Calculated properties

Compound; Symmetry; Theory; Result
FrCsSe2; P63/mmc, No. 194; DFT-r2SCAN; "mass density 4.73 g/cm3; energy above the convex hull of competing phases -2 meV/atom"
Na2FeH5; Cm, No. 8; DFT-r2SCAN; magnetic moment 0.00 μ_B/atom